At the PBEsol level, Ca2Pt3Au3Al4 (Cmmm, no. 65) shows a B_0 of 124 GPa.

According to MS-PBEl, ZrNiAs (P63/mmc) has a N(E) within ~0.2 eV of E_F of 0.600 states/eV per atom.

At the AM05 level, Mg2Cd3HgTe6 (P3m1) shows an average electron effective mass of 0.06 m₀.

According to HSE06, Si3GeC4 (P-43m) (remark: doubtful: it includes the strain energy of another functional's geometry) has an alloy formation enthalpy from the F-43m parent compounds SiC and GeC of 6.029 meV/atom.

At the r2SCAN+rVV10 level, HfCoNiSi3 (R3m, no. 160) (at 4 GPa) shows a N(E) within ~0.2 eV of E_F of 0.311 states/eV per atom.

According to GFN1-xTB (tight binding), InGa2P2As (I-4m2, no. 119) (at 1.5 GPa) has a lowest zone-center optical phonon frequency (negative if imaginary) of 59.40 1/cm.

According to LDA, ScGaAl2N4 (Pmm2, no. 25) has an ε_∞ (isotropic average) of 5.635 and a long-wavelength index of refraction (isotropic average) of 2.374.

At the SevenNet-l3i5 (machine-learned potential) level, FeRh3Al2 (P4/mmm, no. 123) (-1.5% uniaxial strain along [100]) (remark: without LO-TO splitting) shows a highest-frequency Γ mode without LO–TO splitting of 378 1/cm.

According to PBEsol, V2TaNbN4 (P3m1, no. 156) (remark: without LO-TO splitting) has a highest-frequency Γ mode without LO–TO splitting of 693 1/cm.

According to r²SCAN, Ag4Zn2Si2Se5S3 (P1, no. 1) has a harmonic mean of the directional hole effective masses of 0.650 m₀, a Hill shear modulus of 18.74 GPa, a polycrystalline Young's modulus (Hill) of 50.87 GPa, a maximum zone-centre vibrational frequency of the computational cell of 493.4 1/cm, an alloy formation enthalpy from the Pc parent compounds Ag2ZnSiS4 and Ag2ZnSiSe4 of -0.805 meV/atom and an isotropic Poisson ratio (VRH) of 0.357.

At the r²SCAN level, Na2HfAs2 (P-3m1) shows a ΔH_f of -0.75 eV/atom.

At the optB86b-vdW level, ScZrSi2P2 (P4mm, no. 99) (on the lattice of ScZrSi2As2) shows a calculated band gap of 0.00 eV.

According to PET-MAD-S 1.6 (machine-learned potential), CaLa2Ga (P4mm, no. 99) has a B_0 of 28 GPa.

According to SevenNet-l3i5 (machine-learned potential), CaMn2As2 (P-3m1) (+3% biaxial strain in the (0001) plane) (remark: not the ground state; without LO-TO splitting) has a highest-frequency Γ mode without LO–TO splitting of 236 1/cm.

According to PBEsol, BaAuSn (P63/mmc) (+0.75% biaxial strain in the (11-20) plane) has a lowest zone-center optical phonon frequency (negative if imaginary) of 37.59 1/cm.

At the r²SCAN level, InGaAlP3 (P63mc, no. 186) shows a lattice parameter a of 3.955 Å, a lattice parameter c of 19.60 Å, a mass per unit volume of 3.808 g/cc and an average nearest-neighbour interatomic distance of 2.396 Å.